Formula, System, Method, Remark, Mean ICOHP before surface modification of the Si–Ge and Si–Si backbonds that stay unbroken (surface Si that binds 1 of the added F atoms) [eV], Mean back-bond ICOHP after the modification step for surface silicon bearing 1 added F (intact bonds to germanium and silicon only) [eV]
"Si0.5Ge0.5(100), with OH on each dimer's Si and H on its Ge, on alternate sides of the row, after replacing 1.6 OH per nm² by F", 1.23 nm² surface cell, r2SCAN+rVV10, from a provisional projection; one random arrangement of the alloy, -5.38, -5.46